Q: What does optB86b-vdW give for ZnAl4P4S (R3m, no. 160) (remark: doubtful: it includes the strain energy of another functional's geometry)?
A: The formation energy is -0.71 eV/atom.

Task: estimate the LDA result for AgCuHgSnSe4 (I-4, no. 82) (remark: doubtful: it includes the strain energy of another functional's geometry).
Answer: formation energy -0.16 eV/atom